* ordered Ge0.4Si0.6C (space group Imm2): DFT (PBEsol) DOS near EF (about ±0.4 eV) 0.141 states/eV per atom
* Ti2C (100) (space group Pnma), 19.8 Å film: BEEF-vdW vacuum work function 2.93 eV
* LuCsTe2 (11-20) (space group R-3m), 4.4 Å film: r2SCAN+SOC ionization energy 4.89 eV
* CuAu8 (001) (space group I4/mmm), 5.9 Å film: r2SCAN+D3(BJ) (remark: doubtful) DOS near EF (about ±0.2 eV) 0.354 states/eV per atom